PBEsol gives a neutral Ac interstitial in NaAcTe2 (R-3m) (28-atom cell) (remark: doubtful: a label or description may not fit the structure that was computed) a calculated largest energy gap near the Fermi level of 1.275 eV. SG4 gives the (110) surface of CaMg2Y3 (P4/mmm) (7.9 Å film) (remark: doubtful: it includes the strain energy of another functional's geometry) a surface energy of 0.91 J m-2. HSE12s predicts that the (112̄0) facet of BiZrHfSb (P3̄m1, trigonal) (10.3 Å film) has a calculated energy band gap of 0.00 eV. vdW-DF-cx gives the (110) facet of AlCuIrHf (F4̄3m, cubic) (4.4 Å film) (remark: doubtful: it includes the strain energy of another functional's geometry) a surface energy of 2.17 J m-2. HSE12s gives the (010) surface of AgMnO4 (P21/c) (12.5 Å film) (remark: doubtful: it includes the strain energy of another functional's geometry) a surface energy of 0.11 J m-2. HSE06 predicts that the (100) facet of GaNi₂La₂ (Cmmm, orthorhombic) (9.8 Å film) has a density of states within about 0.2 eV of the Fermi energy of 0.577 states/eV per atom. HSE06 predicts that ordered AgAl₀.₂₅Ga₀.₇₅Te₂ (P1, triclinic) has a density of 5.752 g/cm3, an avg. NN distance rNN of 2.676 Å, a cell parameter a of 7.568 Å, a b lattice parameter of 8.421 Å, a length of lattice vector c of 8.394 Å and a mean nearest-neighbour (NN) distance of gallium for a coordination number of 4 of 2.645 Å. r²SCAN predicts that a neutral Y-on-La antisite (next to 8 La and 4 Y) in MgLa2Y (P4mm) (32-atom cell) has a density of states within about 0.4 eV of the Fermi energy of 1.257 states/eV per atom. LDA predicts that the point defect Ni_Ga in gallium(II) sulfide (R3̄m, rhombohedral) (1 in 14) has a total magnetic moment per cell of 0.984 μB and a largest local spin magnetic moment μ_spin of 0.566 μB. rVV10 gives the (110) facet of PdV₅ (C2/m, monoclinic) (11.4 Å film) a WF of 3.96 eV. r2SCAN+SOC predicts that the point defect V_O[0] (site 2 of 2) in ZnPdLa₂As₂O₂ (P4̄m2, tetragonal) (32-atom cell) has a density of states within about 0.4 eV of the Fermi energy of 0.367 states/eV per atom. DD-RSH-CAM predicts that Al substituting for B in K3YB2O6 (Pnnm) (12.5% Al) has a calculated largest energy gap near the Fermi level of 6.986 eV and a calculated energy gap between occupied and unoccupied states of 6.986 eV. r²SCAN gives Zn substituting for Ga in Sr3Ga2As4 (C2/m) (1 in 6) a cell parameter a of 14.20 Å, a b lattice parameter of 4.158 Å, a length of lattice vector c of 9.803 Å, an average distance from the impurity site to the 4 nearest atoms of 2.599 Å and a per-atom volume change ΔV/V0 of -3.607 %. PBEsol predicts that ordered Zr₀.₅Ti₁.₅B (Cm, monoclinic) has an atomic volume of 13.6 Å3/atom. r2SCAN+rVV10 predicts that a two-dimensional (2D) nanosheet of MgGe₂I₆ (C2/m, monoclinic) (1 layer) has an IP of 5.97 eV. HISS+SOC predicts that the (001) facet of CsHS₂O₇ (P1̄, triclinic) (8.6 Å film) has an IP of 8.97 eV.